Calculated properties

orthorhombic CaS₄Sc₃ (space group Cmmm) by DFT-r2SCAN => average QTAIM atomic volume of Ca 12.1 Å^3, average QTAIM atomic volume of Sc 11.1 Å^3, average QTAIM atomic volume of S 26.2 Å^3
trigonal As₄Ca₃Ni₂Rh₂ (space group P-3m1) by DFT-r2SCAN => average QTAIM atomic volume of Ca 13.6 Å^3, average QTAIM atomic volume of Ni 17.7 Å^3, average QTAIM atomic volume of Rh 19.8 Å^3, average QTAIM atomic volume of As 24.2 Å^3
monoclinic As₂Ba₂Sn (space group P2₁/c) by r2SCAN+rVV10 => average QTAIM atomic volume of Ba 28.8 Å^3, average QTAIM atomic volume of Sn 29.1 Å^3, average QTAIM atomic volume of As 39.6 Å^3
LaCu4 (space group I-4m2) by DFT-r2SCAN => average QTAIM atomic volume of La 21.5 Å^3, average QTAIM atomic volume of Cu 15.3 Å^3